DFT results

When Pbca HfO2(011) on Pbcm CaNb2O4(010) is calculated with r2SCAN+rVV10, the work of separation W_sep is 1.82 J/m2, the closest atomic contact across the interface is 2.17 angstrom and the interface dipole barrier is 0.98 eV. We ran r2SCAN+rVV10 on Ta2Se(001) [P4/nmm] covered by Cr2AlC(0001) [P63/mmc] and found that its work of separation W_sep is 2.03 J/m2, its closest atomic contact across the interface is 2.38 angstrom and its contact potential difference Φ(Cr2AlC) − Φ(Ta2Se) is 1.02 eV. When GaAs(110) [F-43m] covered by Ba3As2O8(01-12) [R-3m] is calculated with r2SCAN+rVV10, the work of separation W_sep is 0.84 J/m2, the closest atomic contact across the interface is 2.04 angstrom and the interface dipole barrier is -2.15 eV. When Sr3Ti2O7(001) [I4/mmm] covered by Ar(100) [Fm-3m] is calculated with r2SCAN+rVV10, the work of separation W_sep is 0.19 J/m2, the closest atomic contact across the interface is 3.36 angstrom and the interface dipole barrier is -0.19 eV. We ran r2SCAN+rVV10 on Sr2ZnN2(110) [I4/mmm] covered by CdSe(11-20) [P63mc] and found that its work of separation W_sep is 0.84 J/m2, its closest atomic contact across the interface is 2.31 angstrom and its interface dipole barrier is 2.08 eV. When SnS2(0001) [P-3m1] covered by Ba2TiO4(001) [P21/c] is calculated with r2SCAN+rVV10, the work of separation W_sep is 0.28 J/m2, the closest atomic contact across the interface is 3.29 angstrom and the interface dipole barrier is -0.72 eV. We ran r2SCAN+rVV10 on ScVO4(100) [I41/amd] covered by CdZnTe2(100) [P-4m2] [zincblende (110)] and found that its work of separation W_sep is 0.53 J/m2, its closest atomic contact across the interface is 2.36 angstrom and its interface dipole barrier is 0.08 eV. When Fm-3m HfN(100) on Pnma BaCl2(100) is calculated with r2SCAN+rVV10 (remark: this method failed a lab check: work of separation), the work of separation W_sep is 0.71 J/m2. When Fm-3m HfO2(110) on R-3c RhF3(10-14) is calculated with r2SCAN+rVV10, the work of separation W_sep is 3.31 J/m2, the closest atomic contact across the interface is 2.00 angstrom and the interface dipole barrier is -2.71 eV. When PtTe(0001) [R-3m] covered by ErMg(111) [Pm-3m] is calculated with r2SCAN+rVV10, the work of separation W_sep is 2.78 J/m2, the closest atomic contact across the interface is 2.67 angstrom and the contact potential difference Φ(ErMg) − Φ(PtTe) is -1.96 eV. We ran r2SCAN+rVV10 on MoS2(0001) [R3m] covered by PtSn(10-10) [P63/mmc] (remark: this method failed a lab check: work of separation) and found that its work of separation W_sep is 0.44 J/m2. We ran r2SCAN+rVV10 on Fddd Ag2SeO4(011) on P-4m2 AlGaAs2(100) [zincblende (110)] and found that its work of separation W_sep is 1.62 J/m2, its closest atomic contact across the interface is 1.81 angstrom and its interface dipole barrier is -0.38 eV. We ran r2SCAN+rVV10 on B13C2(0001) [R-3m] covered by Mg(0001) [P63/mmc] and found that its work of separation W_sep is 2.69 J/m2, its closest atomic contact across the interface is 2.23 angstrom and its contact potential difference Φ(Mg) − Φ(B13C2) is -1.30 eV. We ran r2SCAN+rVV10 on Pnma PtSi(100) on Cmce Ga(111) and found that its work of separation W_sep is 2.26 J/m2, its closest atomic contact across the interface is 2.40 angstrom and its contact potential difference Φ(PtSi) − Φ(Ga) is 0.81 eV. When CuInS2(110) [I-42d] covered by LaScO3(100) [Pnma] is calculated with r2SCAN+rVV10, the work of separation W_sep is 1.08 J/m2, the closest atomic contact across the interface is 2.18 angstrom and the interface dipole barrier is -0.70 eV. When SnSe(111) [Cmcm] covered by Cu6Sn5(100) [C2/c] is calculated with r2SCAN+rVV10 (remark: this method failed a lab check: work of separation), the work of separation W_sep is 0.83 J/m2. We ran r2SCAN+rVV10 on LuVO4(110) [I41/amd] covered by CoB(001) [Pnma] (remark: this method failed a lab check: work of separation) and found that its work of separation W_sep is 1.51 J/m2. We ran r2SCAN+rVV10 on HgCdTe2(001) [P-4m2] [zincblende (100)] covered by Y2GeO5(10-1) [C2/c] and found that its work of separation W_sep is 0.48 J/m2, its closest atomic contact across the interface is 2.48 angstrom and its interface dipole barrier is -0.10 eV. When K2SiF6(110) [Fm-3m] covered by GaP(110) [F-43m] is calculated with r2SCAN+rVV10, the work of separation W_sep is 0.32 J/m2, the closest atomic contact across the interface is 2.23 angstrom and the interface dipole barrier is 0.87 eV. When Im-3m Nb(111) on Fd-3m Pd13Te3(111) is calculated with r2SCAN+rVV10, the work of separation W_sep is 5.26 J/m2, the closest atomic contact across the interface is 2.67 angstrom and the contact potential difference Φ(Nb) − Φ(Pd13Te3) is -1.00 eV. We ran r2SCAN+rVV10 on PdS2(001) [Pbca] covered by CaZrO3(010) [Pnma] and found that its work of separation W_sep is 0.75 J/m2, its closest atomic contact across the interface is 2.86 angstrom and its interface dipole barrier is 0.13 eV. When As(0001) [R-3m] covered by PrH2(111) [Fm-3m] is calculated with r2SCAN+rVV10, the work of separation W_sep is 1.07 J/m2, the closest atomic contact across the interface is 2.77 angstrom and the contact potential difference Φ(PrH2) − Φ(As) is -1.56 eV. When CuScO2(11-20) [P63/mmc] covered by BiOCl(001) [P4/nmm] is calculated with r2SCAN+rVV10, the work of separation W_sep is 0.49 J/m2, the closest atomic contact across the interface is 2.66 angstrom and the interface dipole barrier is 0.44 eV. When Au(111) on ZrSi(210) (FeB structure) is calculated with r2SCAN+rVV10 (remark: this method failed its lab check), the work of separation W_sep is 2.55 J/m2, the adhesion energy Wad (capped at twice the metal's surface energy) is 2.45 J/m2 and the wetting angle θ is 0 deg. We ran r2SCAN+rVV10 on Cu2ZnSiTe4(001) [I-42m] covered by Ni3P(110) [I-4] (remark: this method failed a lab check: work of separation) and found that its work of separation W_sep is 1.16 J/m2. When CeO2(111) [Fm-3m] covered by Cr2AlC(0001) [P63/mmc] is calculated with r2SCAN+rVV10 (remark: this method failed a lab check: work of separation), the work of separation W_sep is 2.83 J/m2. When PtAl(100) [P213] covered by Ti2AlC(0001) [P63/mmc] is calculated with r2SCAN+rVV10, the work of separation W_sep is 3.97 J/m2, the closest atomic contact across the interface is 2.48 angstrom and the contact potential difference Φ(Ti2AlC) − Φ(PtAl) is 0.25 eV. We ran r2SCAN+rVV10 on Li2Se(110) [Fm-3m] covered by ZrCoBi(110) [F-43m] and found that its work of separation W_sep is 1.25 J/m2, its closest atomic contact across the interface is 2.59 angstrom and its interface dipole barrier is 1.42 eV. We ran r2SCAN+rVV10 on the Al(001)–Si2N2O(110) interface (remark: this method failed its lab check) and found that its work of separation W_sep is 1.58 J/m2, its adhesion energy Wad (capped at twice the metal's surface energy) is 1.58 J/m2 and its wetting angle θ is 71 deg. We ran r2SCAN+rVV10 on the Cu(001)–RuB2(110) interface and found that its work of separation W_sep is 3.48 J/m2, its adhesion energy Wad (capped at twice the metal's surface energy) is 3.48 J/m2, its wetting angle θ is 44 deg and its interfacial separation is 1.65 angstrom. We ran r2SCAN+rVV10 on BaF2(111) [Fm-3m] covered by GeS(100) [Pnma] and found that its work of separation W_sep is 0.30 J/m2, its closest atomic contact across the interface is 2.65 angstrom and its interface dipole barrier is 0.41 eV. When the CoAl(110)–N-terminated Ta2N(0001) interface is calculated with r2SCAN+rVV10, the work of separation W_sep is 2.39 J/m2, the adhesion energy Wad (capped at twice the metal's surface energy) is 2.39 J/m2, the wetting angle θ is 96 deg and the interfacial separation is 1.45 angstrom.